Simulation summary

- rhombohedral In2AuS (space group No. 166): DFT-r2SCAN real relative permittivity (n² − k²) at 633 nm -8.3, ε″(633 nm) 19
- cubic AlCr2W (space group No. 225): DFT-r2SCAN real relative permittivity (n² − k²) at 633 nm 19, ε″(633 nm) 18